First-principles data

crystal  space group  case  method  electron affinity [eV]
Lu$_2$S$_2$Te  Immm, no. 71  (010) surface plane, slab thickness = 13.1 Å  HISS  3.15